DFT results

AM05 predicts that the (001) surface of alpha-Sr2VO4 [No. 139] (12.6 Å film) has a near-Fermi-level density of states (DOS, window half-width ≈ 0.2 eV) of 0.362 states/eV per atom, a spin polarisation near the Fermi level of 84.34 % and a largest local spin magnetic moment μ_spin of 0.662 μ_B.
GGA-PBEsol gives the (001) surface of monoclinic MnFe2Ni3 [No. 10] (18.2 Å film) a near-Fermi-level density of states (DOS, window half-width ≈ 0.2 eV) of 1.049 states/eV per atom, a spin polarisation near the Fermi level of 0.19 % and a largest local spin magnetic moment μ_spin of 2.821 μ_B.
GGA-PBEsol predicts that a (10-10) film of PtCrSb2 (about 7 Å thick, with P for the outermost Sb) has a near-Fermi-level density of states (DOS, window half-width ≈ 0.2 eV) of 0.572 states/eV per atom, a spin polarisation near the Fermi level of 23.49 % and a largest local spin magnetic moment μ_spin of 2.919 μ_B.
GGA-PBE gives the (001) surface of Hf2TiN3 [I4/mmm] (6.7 Å film) a near-Fermi-level density of states (DOS, window half-width ≈ 0.2 eV) of 0.412 states/eV per atom.
GGA-PBEsol gives the (100) surface of tetragonal Ca3Hg2 [No. 127] (8.4 Å film) a near-Fermi-level density of states (DOS, window half-width ≈ 0.2 eV) of 0.692 states/eV per atom.
GGA-PBEsol gives the (100) surface of tetragonal YVAl6 [No. 107] (10.0 Å film) a near-Fermi-level density of states (DOS, window half-width ≈ 0.2 eV) of 0.545 states/eV per atom.
GGA-PBEsol gives the (110) surface of body-centered tetragonal indium (13.5 Å film) a near-Fermi-level density of states (DOS, window half-width ≈ 0.2 eV) of 0.506 states/eV per atom.
PBEsol+D3 predicts that a sheet of monoclinic InAlSe2Te [No. 8] (1 layer) has a near-Fermi-level density of states (DOS, window half-width ≈ 0.2 eV) of 0.118 states/eV per atom.
GGA-PBEsol predicts that a (10-10) film of zinc oxide (about 8 Å thick, with Se for the outermost O) (remark: doubtful) has a near-Fermi-level density of states (DOS, window half-width ≈ 0.2 eV) of 0.137 states/eV per atom.
PBE+D3(BJ) predicts that a sheet of monoclinic NbWSe4 [No. 12] (1 layer) has a near-Fermi-level density of states (DOS, window half-width ≈ 0.2 eV) of 0.594 states/eV per atom.
GGA-PBEsol predicts that the (111) surface of L12 PdPt3 (4.6 Å film) has a near-Fermi-level density of states (DOS, window half-width ≈ 0.2 eV) of 2.178 states/eV per atom.
GGA-PBE predicts that tetragonal WSi2 [I4/mmm] has a near-Fermi-level density of states (DOS, window half-width ≈ 0.2 eV) of 0.084 states/eV per atom.
GGA-PBE gives the (11-20) surface of hexagonal MoSiC2 [No. 186] (6.2 Å film) a near-Fermi-level density of states (DOS, window half-width ≈ 0.2 eV) of 0.466 states/eV per atom.
r²SCAN gives the (100) surface of CrB-type calcium monosilicide (4.5 Å film) a near-Fermi-level density of states (DOS, window half-width ≈ 0.2 eV) of 1.021 states/eV per atom.
GGA-PBEsol gives a (110) film of cobalt disilicide (about 9 Å thick) a near-Fermi-level density of states (DOS, window half-width ≈ 0.2 eV) of 0.536 states/eV per atom.
GGA-PBE predicts that delta-titanium nitride has a near-Fermi-level density of states (DOS, window half-width ≈ 0.2 eV) of 0.410 states/eV per atom and an average electron speed at the Fermi level of 7.201 10⁵ m/s.
rSCAN predicts that cubic MnFe [No. 221] has a near-Fermi-level density of states (DOS, window half-width ≈ 0.2 eV) of 0.958 states/eV per atom, an average electron speed at the Fermi level of 3.749 10⁵ m/s, a spin polarisation near the Fermi level of 51.05 % and a largest local spin magnetic moment μ_spin of 1.819 μ_B.
GGA-PBE predicts that a (11-20) film of HfZr (about 10 Å thick, with Fe for the outermost Hf) has a near-Fermi-level density of states (DOS, window half-width ≈ 0.2 eV) of 1.113 states/eV per atom, a spin polarisation near the Fermi level of 1.92 % and a largest local spin magnetic moment μ_spin of 1.205 μ_B.
WC predicts that hexagonal AgIn [No. 187] has a near-Fermi-level density of states (DOS, window half-width ≈ 0.2 eV) of 0.305 states/eV per atom and an average electron speed at the Fermi level of 11.28 10⁵ m/s.
r²SCAN gives 4H hexagonal silver a near-Fermi-level density of states (DOS, window half-width ≈ 0.2 eV) of 0.267 states/eV per atom and an average electron speed at the Fermi level of 14.28 10⁵ m/s.
RPBE predicts that the (11-20) surface of HfMoC [P3m1] (4.7 Å film) has a near-Fermi-level density of states (DOS, window half-width ≈ 0.2 eV) of 0.628 states/eV per atom.
LDA predicts that the (111) surface of cubic FeCo3 [No. 221] (8.0 Å film) has a near-Fermi-level density of states (DOS, window half-width ≈ 0.2 eV) of 1.057 states/eV per atom, a spin polarisation near the Fermi level of -69.26 % and a largest local spin magnetic moment μ_spin of 2.722 μ_B.
GGA-PBEsol predicts that tetragonal SnSi2CGe2 [No. 119] (remark: doubtful) has a near-Fermi-level density of states (DOS, window half-width ≈ 0.2 eV) of 0.322 states/eV per atom.
r²SCAN predicts that the (001) surface of monoclinic Ru2Rh [No. 15] (8.5 Å film) has a near-Fermi-level density of states (DOS, window half-width ≈ 0.2 eV) of 1.120 states/eV per atom.